{"compound": "corundum Al2O3", "system": "Sn_i diffusion, net charge +4", "method": "RPA+ on r2SCAN's orbitals", "remark": "1 of the search's elastic bands or relaxations gave no result, which could hide a lower path; In r2SCAN a form with the displaced host atom further from the guest, or the host further rearranged, lies up to 0.4 eV below the lowest compact form; this method missed its lab check", "activation energy for 3D migration [eV]": 4.01}
{"compound": "fluorite-type CaF2", "system": "Ar_i diffusion, net charge 0", "method": "r²SCAN", "migration barrier for 3D diffusion [eV]": 0.99}
{"compound": "wurtzite GaN", "system": "W_i diffusion, triply positive, unpaired electrons: 1", "method": "r²SCAN", "migration barrier in the (0 0 1) plane [eV]": 1.35, "upper bound on the 3D migration barrier [eV]": 1.52}
{"compound": "wurtzite ZnO", "system": "As_i diffusion, triply positive", "method": "RPA+ on HSE06's orbitals", "remark": "In r2SCAN a form with the displaced host atom further from the guest, or the host further rearranged, lies up to 0.4 eV below the lowest compact form; this method missed its lab check", "migration barrier in the (0 0 1) plane [eV]": 1.01}
{"compound": "4H-SiC", "system": "vacancy-assisted diffusion of substitutional nitrogen on carbon sites, doubly positive, unpaired electrons: 1", "method": "HSE06", "remark": "this method missed its lab check", "migration barrier in the (0 0 1) plane [eV]": 4.36}
{"compound": "gurimite (Ba3V2O8)", "system": "barium diffusion via vacancies, ion charge: 2, path: the easiest", "method": "r2SCAN on a learned potential's paths", "diffusion barrier [eV]": 0.98}
{"compound": "ZnS", "space_group": "F-43m", "system": "Be migration by the interstitial mechanism, zinc-blende, charge +2", "method": "r²SCAN", "migration barrier for 3D diffusion [eV]": 1.29}
{"compound": "zinc-blende AlAs", "system": "Si_i diffusion, net charge 0", "method": "HSE06", "remark": "At the highest saddle the closed shell isn't the lowest electronic state; If the spin changes on the way, to 2 unpaired electrons, the barrier in r2SCAN could be as low as 0.52 eV", "migration barrier for 3D diffusion [eV]": 0.64}
{"compound": "Zn2(TeO3)Br2", "space_group": "Pccn", "system": "Zn_i diffusion, ion charge: 2, path: the easiest", "method": "HSE06 on a learned potential's paths", "diffusion barrier [eV]": 0.68}
{"compound": "tetragonal SnO", "system": "Si_i diffusion, net charge 0", "method": "HSE06", "remark": "In r2SCAN a form with the displaced host atom further from the guest, or the host further rearranged, lies up to 0.2 eV below the lowest compact form; In r2SCAN, at the lowest form, the triplet lies only +0.07 eV from the closed shell before it relaxes, and no path was calculated in it", "migration barrier in the (0 0 1) plane [eV]": 2.07}
{"compound": "BN", "space_group": "F-43m", "system": "Ar migration by the interstitial mechanism, zinc-blende, charge 0", "method": "r²SCAN", "migration barrier for 3D diffusion [eV]": 1.23}
{"compound": "zinc-blende ZnTe", "system": "In_i diffusion, triply positive", "method": "HSE06", "remark": "In r2SCAN a form with the displaced host atom further from the guest, or the host further rearranged, lies up to 0.9 eV below the lowest compact form; this method missed its lab check", "activation energy for 3D migration [eV]": 0.64}